First-principles data

When MnIn2O4 (Fd-3m) is calculated with r2SCAN+U, the density is 6.25 g/cc and the formation energy with respect to competing phases is -6 meV/atom.
When Ga2HfN5NaSi (Pm) is calculated with r²SCAN, the average volume per atom is 11.6 Å³/atom.
When the point defect Co_i in Al3CN3Si (Cmc21) is calculated with the study of a defect (r2SCAN, against HSE06's band edges), the defect formation enthalpy at mid-gap E_F under the growth conditions most favourable to the defect is 5.41 eV and the interstitial incorporation energy of cobalt from its elemental phase, with the Fermi level at the centre of the band gap is 5.05 eV.
We ran r2SCAN+rVV10 on Li2InGaTe2Se2 (C2) and found that its calculated band gap E_g is 2.16 eV.
When KNa2BiTe3 (P213) is calculated with r2SCAN+rVV10, the modulus of rigidity (G) is 9 GPa and the Young's modulus (Y) is 24 GPa.
When the Ba3O12Sc2Te2 (210) surface (P42/mcm) is calculated with r²SCAN, the surface energy per unit area is 1.17 J/m².
When BaPaTaO6 (P312) is calculated with r²SCAN, the ion-clamped dielectric constant is 3.76, the lowest zone-centre optical mode frequency is 78 1/cm and the highest zone-centre vibrational frequency including the LO shift is 725 1/cm.
We ran r2SCAN+rVV10 on AlTaWO6 (Cmmm) and found that its average volume per atom is 10.5 Å³/atom.
We ran r2SCAN+rVV10 on I12NiSc7 (R-3) (remark: the magnetic order is undecided) and found that its largest atomic magnetic moment is 0.51 μ_B, its magnetization is 0.00 T and its ferromagnetic stabilization energy relative to the lowest competing magnetic order is 0.0 meV per magnetic atom.
We ran r2SCAN+rVV10 on Be3C4MgO12 (C2) and found that its average volume per atom is 10.9 Å³/atom.
When the GaHf3N3Y2 (130) surface (Cmcm) is calculated with r²SCAN, the surface energy per unit area is 1.56 J/m².
We ran r2SCAN+rVV10 on BiAs (R3) and found that its E_form is 0.04 eV atom⁻¹.
We ran r²SCAN on the Heusler Cu2InTi (221) surface and found that its surface energy per unit area is 1.64 J/m².
When the point defect V_N⁰ in MnN4U2 (I4/mmm) (N-rich) is calculated with r²SCAN, the energy of formation is 2.02 eV.
When InSSc2 (R-3m) is calculated with r²SCAN, the incompressibility is 81 GPa.
We ran r²SCAN on F6TbY (P321) and found that its E_form is -4.48 eV atom⁻¹.